Computed values

| Compound | Space group | Case | Functional | Remark | Result |
|---|---|---|---|---|---|
| interstitially incorporated Y in amorphous SiO₂ | - | E_F = (E_VBM + E_CBM)/2 | r2SCAN+rVV10 on r2SCAN geometries | not checked against measurements; a learned potential made the glass | q of the most stable charge state 1 e |
| the Si adatom on Si/Zr-terminated CrB-type ZrSi(111) | - | ideal cut, lowest-energy termination | RPBE | the same calculation in r2SCAN missed its lab check on pure metals' adatoms; the path runs obliquely to this direction | E_m (∥ [1-10]) 0.76 eV; activation energy for diffusion along [1-10] (formation + migration), stoichiometric crystal at 300 °C 1.15 eV; diffusion barrier E_m perpendicular to [1-10] 0.76 eV; ΔE_f + ΔE_m for diffusive transport perpendicular to [1-10], stoichiometric crystal at 300 °C 1.15 eV |
| Nb | Im-3m | [110] tensile deformation with full transverse and shear relaxation | GGA-PBEsol | the same calculation in r2SCAN missed its lab check; in r2SCAN an instability sets in before the peak | ideal tensile strength (first maximum of the true stress) 30.1 GPa |
| initially bare RuAl(110), after adsorbing 12.0 Br per nm² | - | 1.00 nm² cell | r2SCAN+rVV10 | a rebuilt layer, which a real surface needn't reach; r2SCAN+rVV10's magnetism here may be an artefact | mean Bader charge (added Br bonded to 1 Al and 2 Ru) -0.52 e; mean Br-Ru bond length (added Br bonded to 1 Al and 2 Ru) 2.603 Å; mean Br-Al bond length (added Br bonded to 1 Al and 2 Ru) 2.468 Å |
| H₂O₂ on a Si(100)-(2×1) slab whose dimer atoms each carry one Cl | - | intact molecule, surface coverage 0.85 nm^-2 | RPBE-D3//r2SCAN+rVV10 | not checked against measurements; at best metastable, as a reacted form is lower in r2SCAN+rVV10 | E_ads (negative for stable adsorption) 0.08 eV |
| O₂ molecule at an interstitial site in amorphous InGaZnO with an In:Ga:Zn ratio of 1:4:1 | - | void-adjacent site where it sits as triplet O₂ in charge state 0, neither O bonded to a metal | r²SCAN | a learned potential made the glass; not checked against measurements, and a related check on crystals missed; one site in one model | E_CBM - E(0/2-) 0.48 eV; E_CBM - E(0/-) 0.69 eV; E_CBM - E(-/2-) 0.28 eV |
| diamond-cubic Ge | Fd-3m | migration of the Mn interstitial, path: the lowest for long-range travel, charge +2 | GGA-PBEsol | the same calculation in r2SCAN missed its lab check | lowest principal component of the activation elastic dipole tensor, transition state minus the orientation average of the ground state (positive if the crystal expands) 1.8 eV; second-largest eigenvalue of the migration dipole tensor P_sad − ⟨P_gs⟩, ground state averaged over its orientations, positive sign for dilation 1.8 eV; max. principal value of the migration dipole tensor, transition state minus orientational average of the ground state (> 0 for expansion) 3.3 eV |
| NiSi | Pnma | migration of the F interstitial, on the way F takes a site of Si and pushes that atom out, at the highest saddle for diffusion along [010], F next to 2 Si and 2 Ni | r²SCAN | rough, from a coarse k-mesh | Ω_rel 12.3 Å^3 |
| amorphous indium gallium oxide with an atomic In:Ga ratio of 1:1 | - | O atom (bonded to 1 In and 2 Ga at 1.87 to 2.02 Å), pristine, quenched model 3 | HSE06 on r2SCAN geometries | such values missed their lab check; a learned potential made the glass | ¹⁷O quadrupole coupling constant (C_Q) 5.28 MHz |
| gas-phase reaction Mo(NMe2)5 → MoH(NMe2)4 + MeN=CH2 | - | - | transition-state theory on ωB97M(2)//PBE0-D3(BJ) | not checked against measurements; the saddle lies below the separated products | log10 of the high-pressure-limit rate constant in s⁻¹ at 200 °C -1.0; log10 of the high-pressure-limit rate constant in s⁻¹ at 300 °C 1.6; log10 of the high-pressure-limit rate constant in s⁻¹ at 400 °C 3.3 |
| one Zr atom on an ideal, vacancy-free hexagonal bilayer SiO₂ film (free-standing) | - | - | HSE06+rVV10 on r2SCAN+rVV10 geometries | not checked against measurements; a trap on the path costs more to leave; assumes that the spin changes freely | cross-layer diffusion barrier starting at the landing site 1.00 eV |
| 1,3-butadiene adsorbed on α-cristobalite SiO2(101) with 4.9 single silanols per nm² | - | intact molecule, surface coverage 0.61 nm^-2 | RPBE-D3//r2SCAN+rVV10 | the same calculation in r2SCAN+rVV10 missed its lab check | E_ads (negative for stable adsorption) -0.45 eV |
| surface-bound Mo(PF₃)₃ on (001)-oriented, Mo/N-terminated beta-phase Mo₂N | - | - | rev-vdW-DF2 | this method missed its lab check | formation energy (reference phases: Mo(s), HF(g), PH₃(g), H₂(g)) -7.14 eV |
| interstitially incorporated Cu in amorphous ZrO₂ | - | q = +1 e, Fermi level in mid-gap, arithmetic mean over the global-minimum sites of the cells | PBEsol on r2SCAN geometries | not checked against measurements; a learned potential made the glass | incorporation energy with respect to bulk Cu 0.38 eV; solution energy referenced to the isolated Cu atom -3.69 eV |
| aqueous cleavage of the Hf-O bond of Hf(OH)3-OY(OH)2(H2O) (a cluster model of doped or mixed HfO2) by water | - | model with 3 extra explicit waters, bond hydrolysis in pure water | ωB97M-V/SMD//B3LYP-D4 | this method missed its lab check; the metal has fewer neighbors than in many solids, so may react far more easily than its film; the metal may hold too few waters; ωB97M-V's barriers on metals are below measured ones; forms with a further bridge, which can be much lower, were left out | ΔG‡(25 °C, largest rise from reactants or any earlier minimum) 61.6 kJ mol⁻¹; log10 of the pseudo-first-order Eyring rate constant per bond in s⁻¹ at 25 °C in pure water 2.0 |
| SiO₂/Si(110) stack | - | interstitial H (charge +1; 1.4 Å into the Si from the interface; nearest its centre are H at 0.0 Å, Si at 1.6 Å and Si at 1.6 Å) in a stack | PBEsol on HSE06 geometries | atoms' shifts narrowly missed their lab check; one small model of the interface | initial-state contribution to the defect-induced Si 2p binding-energy shift ΔE_B of an individual atom 4.1 Å from the defect center (algebraically higher of 2 distinct shifts at that distance) 0.44 eV; defect-induced O 1s BE shift in the initial-state approximation (one atom, 4.1 Å from the defect center) 0.26 eV |